Calculated properties

| formula | system | method | remark | result |
|---|---|---|---|---|
| bilayer of α-In2Se3-type Ga2Te3 (fourfold side up) on α-In2Se3-type Ga2Te3 (fourfold side down) in AbBcA AcBbA stacking | anion positions in capital letters, lowest atomic plane first | LDA | not checked against measurements; rough, as the gap is nearly or fully closed; a layer's own planes slip at some shifts, so it may keep its form only by symmetry; a layer's own planes begin to slip between the stable stackings | stacking energy ΔE_stack relative to the AbBcA BaCcB registry 139.06 meV per unit cell |
| bilayer of α-In2Se3-type Al2Te3 (fourfold side up) on α-In2Se3-type Al2Te3 (fourfold side down) in AbBcA AcBbA stacking | anion positions in capital letters, lowest atomic plane first | optB86b-vdW | not checked against measurements; sensitive to the choice of valence shells | stacking energy ΔE_stack relative to the AbBcA BaCcB registry 99.03 meV per unit cell; vertical separation between the closest atomic planes of neighboring layers 4.161 Å |